Computed values

| Formula | Symmetry | Functional | Formation energy [eV per atom] | experiment |
|---|---|---|---|---|
| Sr-Pd-Zn compound SrPd₄Zn₆ | P6̄m2, #187 | r2SCAN | -0.44 | - |
| cesium lithium calcium bromide Cs₄LiCa₃Br₁₂ | Im3̄m, #229 | r2SCAN+rVV10 | -2.03 | - |
| Ba-Tl-In compound Ba₂TlIn | Amm2, #38 | r2SCAN | -0.55 | - |
| Zr2Zn | I4/mmm | r2SCAN | -0.20 | - |
| manganese phosphide Mn₃P₄ | C2/m, #12 | r2SCAN | -0.44 | - |
| potassium platinum oxide K₄PtO₄ | I4/m, #87 | r2SCAN | -1.27 | - |
| RaBe2N2 | I4/mcm | r2SCAN | -1.04 | - |
| spinel CuCo2Se4 | Fd-3m | r2SCAN | -0.36 | - |
| barium palladium gallium germanide Ba₂PdGa₃Ge₄ | P4̄m2, #115 | r2SCAN | -0.47 | - |
| Hf-Ti-Zn compound HfTiZn₁₇ | R3m, #160 | r2SCAN | -0.10 | - |
| copper gold germanide Cu₄Au₅Ge | P4/mmm, #123 | r2SCAN | 0.02 | - |
| tantalum arsenide TaAs | P6̄m2, #187 | r2SCAN | -0.64 | - |
| calcium zinc gallium silicide Ca₂Zn₄Ga₃Si | P4̄m2, #115 | r2SCAN | -0.35 | - |
| uranium copper antimonide U₃Cu₃Sb₄ | I4̄3d, #220 | r2SCAN | -0.49 | - |
| C1 Co1 O3 | Cmcm, #63 | r2SCAN+U | -1.48 | C1 Co1 O3 (R-3c): formation enthalpy = -745.82 kJ/mol (298 K, oxide melt solution calorimetry) |
| chromium vanadium sulfide CrV₃S₆ | P1̄, #2 | r2SCAN | -1.15 | - |